Computed values

formula	space group	system	method	remark	result
Al5P2As2Sb	Imm2, #44	Sn substituting for P (Sn_P) (site 1 of 2), 1 in 6	r2SCAN	doubtful: the moment doesn't fit the electron count, so bands are partly filled on this k-mesh	net spin moment of the cell 0.802 μB; largest spin moment on one atom 0.080 μB
YLuN2	P4/mmm	-	LDA	-	bulk modulus 193 GPa
Ba3Al2Si2 (100)	Immm, #71	10.6 Å film	r²SCAN+rVV10	doubtful: it includes the strain energy of another functional's geometry	surface energy 0.95 J/m²
Si2CGe	P3m1, #156	neutral Si antisite on the C site (Si_C) (site 2 of 2), 32-atom cell, from the pure elements	r2SCAN	doubtful: it includes the strain energy of another functional's geometry	formation energy -0.20 eV
beta-indium monoselenide	-	As substituting for Se (As_Se), 1 in 16	r²SCAN+D3(BJ)	doubtful	net spin moment of the cell 0.222 μB; largest spin moment on one atom 0.047 μB
ZnAsS (010)	Pnma, #62	7.4 Å film	LDA	-	ionization potential 4.79 eV
InAlN2 (11-20)	R3m, #160	6.6 Å film	HSE06@PBE	-	electron affinity 4.05 eV
cobalt ditelluride (CoTe2)	Pnnm, #58	neutral H interstitial defect (H_i), 24-atom cell, Te-rich	PBEsol	-	formation energy 0.84 eV